DFT results

r2SCAN+rVV10 gives PtSn(NH3)4Cl6 in Cmce a computed band gap Eg of 2.29 eV.
HSE06 gives Ba2CdZnAs2F2 in P-4m2 a computed band gap Eg of 1.28 eV.
HSE06 gives ScAuSi in P-6m2 a computed band gap Eg of 0.00 eV.
r2SCAN gives Ca2RhAu3Ga4 in P-4m2 a computed band gap Eg of 0.00 eV.
HSE06 gives Rb2AsHCl6 in Cm a computed band gap Eg of 4.15 eV.
HSE06 gives Sc6TiSe8 in Fm-3m a computed band gap Eg of 0.00 eV.
HSE06 predicts that LaInGeS4 in P21 has a computed band gap Eg of 2.17 eV.
GW (G₀W₀@r2SCAN) predicts that Rb2LiDyBr6 in Fm-3m (remark: 4f levels left out) has a computed band gap Eg of 6.94 eV.